## gaseous SnMe2(NMe2)⁺, singlet, cation of: (dimethylamido)dimethyltin
ωB97X-D3(BJ) results
center-to-ligand Sn-C separation: 2.098 Å
Sn-N internuclear distance: 1.937 Å
C–Sn–C angle: 131 deg
∠C–Sn–N: 115 deg

## gaseous SnEt2Cl⁺, singlet, cation of: chlorodiethyltin
ωB97X-D3(BJ) results
center-to-ligand Sn-C separation: 2.114 Å
Sn-Cl internuclear distance: 2.262 Å
C–Sn–C angle: 137 deg
∠C–Sn–Cl: 111 deg

## gaseous SnEt, name: ethyltin
ωB97X-D3(BJ) results
center-to-ligand Sn-C separation: 2.182 Å

## gaseous SnMe3(SiH3), name: trimethyl(silyl)tin
ωB97X-D3(BJ) results
center-to-ligand Sn-C separation: 2.137 Å
Sn-Si internuclear distance: 2.539 Å
C–Sn–C angle: 109 deg
∠C–Sn–Si: 110 deg

## gaseous SnMe2I⁺, singlet, cation of: iododimethyltin
ωB97X-D3(BJ) results
center-to-ligand Sn-C separation: 2.101 Å
Sn-I internuclear distance: 2.557 Å
C–Sn–C angle: 129 deg
∠C–Sn–I: 116 deg

## gaseous SnMeBr2⁺, singlet, cation of: dibromo(methyl)tin
ωB97X-D3(BJ) results
Sn-C internuclear distance: 2.099 Å
center-to-ligand Sn-Br separation: 2.369 Å
Br–Sn–Br angle: 114 deg
∠Br–Sn–C: 123 deg

## gaseous SnMe3(SiCl3)
PBE0-D3(BJ) results
r(Sn-C) between the central atom and the ligand: 2.143 Å
r(Sn-Si) between the central atom and the ligand: 2.573 Å
IAO partial charge of the central Sn atom: 0.93 e
q_Bader(Sn), central atom: 1.38 e

## gaseous SnMe3(GeH3), name: (germyl)trimethyltin
ωB97X-D3(BJ) results
center-to-ligand Sn-C separation: 2.136 Å
Sn-Ge internuclear distance: 2.567 Å
C–Sn–C angle: 109 deg
∠C–Sn–Ge: 110 deg

## gaseous SnMe3
PBE0-D3(BJ) results
r(Sn-C) between the central atom and the ligand: 2.164 Å
IAO partial charge of the central Sn atom: 0.84 e
q_Bader(Sn), central atom: 1.14 e